GaN (R-3m); GGA-PBE; relative energy vs. the sphalerite-type polymorph: 523.0 meV/atom
wurtzite GaAs; RPBE; relative energy vs. the sphalerite-type polymorph: 13.72 meV/atom
BeSe (Fm-3m); GFN1-xTB (tight binding); relative energy vs. the sphalerite-type polymorph: 755.0 meV/atom
wurtzite AlP; GFN1-xTB (tight binding); relative energy vs. the sphalerite-type polymorph: 4.42 meV/atom
wurtzite ZnO (P63mc); DFT-LDA (remark: doubtful: it includes the strain energy of another functional's geometry); relative energy vs. the sphalerite-type polymorph: -6.39 meV/atom
rock-salt CdS, started as rocksalt; DFT-LDA (remark: doubtful: it includes the strain energy of another functional's geometry); relative energy vs. the sphalerite-type polymorph: 69.03 meV/atom
2H-SiC, started as wurtzite; PET-MAD-S 1.6 (machine-learned potential); relative energy vs. the sphalerite-type polymorph: 12.76 meV/atom
hexagonal ZnTe (P63mc); PW91 (remark: doubtful: it includes the strain energy of another functional's geometry); relative energy vs. the sphalerite-type polymorph: 1.94 meV/atom
B1 GaP; GFN1-xTB (tight binding); relative energy vs. the sphalerite-type polymorph: 353.5 meV/atom
rock-salt BP; PET-OMAD-S (machine-learned potential); relative energy vs. the sphalerite-type polymorph: 934.6 meV/atom
rock-salt AlAs (Fm-3m); GFN1-xTB (tight binding); relative energy vs. the sphalerite-type polymorph: -84.15 meV/atom
wurtzite BAs (P63mc); revTPSS; relative energy vs. the sphalerite-type polymorph: 6.55 meV/atom
ZnSe (P63/mmc); PBE+D3(BJ); relative energy vs. the sphalerite-type polymorph: 248.7 meV/atom
NaCl-type AlSb; GGA-PBE (remark: doubtful: it includes the strain energy of another functional's geometry); relative energy vs. the sphalerite-type polymorph: 233.1 meV/atom
GaSb (I-4m2); WC (remark: doubtful: it includes the strain energy of another functional's geometry); relative energy vs. the sphalerite-type polymorph: 130.0 meV/atom
B1 MgTe, started as P3221; RPBE (remark: doubtful: it includes the strain energy of another functional's geometry); relative energy vs. the sphalerite-type polymorph: 77.21 meV/atom